r²SCAN predicts that an O vacancy paired with a C atom occupying an O lattice site in baddeleyite-type HfO2 (charge 0, on the O site with 3 Hf at 2.04 to 2.14 Å and the O site with 4 Hf at 2.14 to 2.25 Å, atom: Hf with 5 O at 2.05 to 2.30 Å and 1 C at 2.08 Å, 2.1 Å from the defect) has a net Bader charge on Hf in the ground state of 2.44 e and a shift in the QTAIM atomic charge of Hf from its value in the defect-free crystal of -0.21 e.